Simulation summary

[r²SCAN] Rh3Ti2Mg (space group No. 123), Ti(Rh)^{0} (next to 4 Mg, 6 Rh and 4 Ti), 24 atoms per supercell: density of states within about 0.4 eV of the Fermi energy = 0.756 states/eV per atom
[r2SCAN+D3(BJ)+SOC] Sr10Bi4O3 (space group I4/mmm), neutral Bi-on-Sr antisite (site 2 of 4), 34-atom cell, from the pure elements (remark: doubtful: it includes the strain energy of another functional's geometry): ΔEf = -0.65 eV